Simulation summary

Formula; Case; Theory; Remark; d(F–C) [angstrom]; Vertical position with respect to the top non-H surface atom prior to adsorption [angstrom]
fluorinated m-HfO2(-111) at a coverage of 18.3 F atoms nm⁻²; "F atom (bonded to C; one of 3 alike) of intact adsorbed CF3COOH, surface coverage 0.76 nm⁻²"; r2SCAN+rVV10; "the surface is metastable, as it has a lower form; a bond of the surface opens"; 1.34; 3.3
bare GaN(10-10); "F atom (bonded to C; one of 6 alike) of intact adsorbed hexafluoroacetylacetone (enol), coverage 1.01 per nm²"; r2SCAN+rVV10; at best metastable, as a reacted form is lower; 1.34; 3.4
bare, unpassivated (001) surface of the C54 polymorph of TiSi2; "F atom (bonded to C; one of 2 alike) of intact adsorbed CF3, surface coverage 0.64 nm⁻²"; r2SCAN+rVV10; "the thin slab distorts; the surface is metastable, as it has a lower form"; 1.33; 2.9